Computed values

crystal & space group & system & theory & remark & result & lab value \\
\hline
Sm2Fe4Co13 & R3m & - & DFT (r2SCAN) & 4f moments left out & total magnetic moment per atom 1.69 μB/atom & - \\
Li4Mg & R-3m & - & r2SCAN+rVV10 & - & total magnetic moment per atom 0.00 μB/atom & - \\
CaBi2Se4(0001) slab & R-3m & - & DFT (r2SCAN) & - & E_surf 0.04 J/m² & - \\
Ba2SnO4 & P4/mmm & - & DFT (r2SCAN) & - & ρ_calc 6.61 g/cm^3; E_hull (compound itself excluded from the hull) 37 meV atom⁻¹; energy of cohesion 5.25 eV atom⁻¹ & Ba2SnO4 (I4/mmm): density 6.4 g/cm³ (nanostructure, experimental, nanocrystalline powder, hydrostatic in toluene) \\
As2Se5 & P-1 & - & DFT (r2SCAN) & - & total magnetic moment per atom 0.00 μB/atom & - \\
Zn2TaN3 & Cmc21 & Ni_{i} & the study of a defect (r2SCAN, against HSE06's band edges) & - & defect formation energy at mid-gap under the most favorable growth conditions 3.34 eV; energy to form the interstitial from its elemental reservoir at a mid-gap Fermi level 2.24 eV & - \\
Tl2S & P31m & - & hybrid DFT (HSE06) & - & calculated min. direct gap 1.60 eV & Tl2S (R-3): band gap 1.0 eV (approximate) \\
inverse perovskite La3SnN & - & - & DFT (r2SCAN) & - & total magnetic moment per atom 0.00 μB/atom & - \\
Y4NiGa3 & Pmm2 & - & DFT (r2SCAN) & - & largest atom-resolved magnetic moment 0.11 μB; saturation magnetic polarisation Js 0.02 T; absolute spin polarisation at the Fermi level 1 %; energy change from FM to the most stable non-FM ordering 6 meV per magnetic atom & - \\
Mg2SeS & R3m & - & r2SCAN+rVV10 & - & average volume per atom 24.2 Å3/atom & - \\
pyrochlore Sm2Pt2O7 & - & - & hybrid DFT (HSE06) & 4f levels left out & calculated min. direct gap 3.31 eV; calculated band gap in the presence of spin-orbit coupling 2.75 eV & - \\
Ce5Zr3O16 & C222 & - & r2SCAN+rVV10 & - & shear modulus 59 GPa; Young modulus 158 GPa & - \\
Hf15RuGe16 & Cm & - & DFT (r2SCAN) & - & formation enthalpy -0.61 eV atom⁻¹ & - \\
Mg17InAl11(110) slab & Cm & - & DFT (r2SCAN) & on the MgAl side of (110), next to Mg & r2SCAN NH3* dissociation barrier 1.33 eV; r2SCAN E_act for surface dissociation of NH3 (gas-phase initial state) 0.43 eV; r2SCAN dissociative adsorption energy of NH3 (adjacent fragments) -1.40 eV; energy of the NH3 dissociation transition state with the r2SCAN functional 0.434 eV & - \\
Mg2Pd5Cu & P4/mmm & - & DFT (r2SCAN) & - & total magnetic moment per atom 0.00 μB/atom & - \\
In3AsSe6 & P-1 & - & DFT (r2SCAN) & - & formation enthalpy -0.52 eV atom⁻¹ & - \\
Hf7MoO16 & P1 & - & r2SCAN0 & the magnetic order is undecided & total magnetic moment per atom 0.08 μB/atom & - \\
PtGe4 & Ccce & - & DFT (r2SCAN) & - & B0 97 GPa & - \\
Sc2Si3O9 & P63/mcm & - & DD-r2SCANH & - & calculated Eg 7.71 eV & - \\
Hf7ZrO16 & P1 & - & r2SCAN+rVV10 & - & calculated Eg 4.77 eV & - \\
NbSeBr3 & P2/c & (010) surface & the study of adsorption in HSE06+D4 (starting from r2SCAN+rVV10's structures) & - & ΔE_H* (HSE06+D4) 1.18 eV & - \\
tetradymite-type Bi2Te2Se & R-3m & F_{i} & the study of a defect (r2SCAN+rVV10, against HSE06's band edges) & - & defect formation energy at mid-gap under the most favorable growth conditions 1.10 eV; energy to form the interstitial from its elemental reservoir at a mid-gap Fermi level -2.21 eV & - \\
CaPd4P3(101) slab & P4/mmm & - & DFT (r2SCAN) & - & vacuum work function 3.18 eV & - \\
Ag2CdSiTe3Se & Cm & - & DFT (r2SCAN) & - & B0 45 GPa & - \\
Hf3ZrN2 & C2/m & V_{N}×, N-rich & DFT (r2SCAN) & - & formation energy 4.10 eV & - \\
Ba4CoO6(01-11) slab & R-3c & no spin & r2SCAN+rVV10 & - & E_surf 0.90 J/m² & - \\
CdSiN2 & Pna21 & - & hybrid DFT (HSE06) & - & calculated min. direct gap 3.38 eV; ρ_calc 5.93 g/cm^3; E_hull (compound itself excluded from the hull) 82 meV atom⁻¹ & - \\
Ag2Al2TeSe3 & C2 & - & r2SCAN+rVV10 & - & B0 57 GPa & - \\
Mg8CdIr7F48 & R-3 & - & DFT (r2SCAN) & - & ρ_calc 5.26 g/cm^3; E_hull (compound itself excluded from the hull) 38 meV atom⁻¹; energy of cohesion 4.15 eV atom⁻¹; DOS at EF 0.46 per eV per atom & - \\
Cs3Mg2Cl7 & I4/mmm & - & hybrid DFT (HSE06) & - & calculated min. direct gap 6.24 eV & - \\
YMgO & Cmce & - & DFT (r2SCAN) & - & shear modulus 23 GPa; Young modulus 61 GPa & - \\
Cu4Al3(3-2-12) slab & R-3 & - & DFT (r2SCAN) & - & E_surf 1.17 J/m² & - \\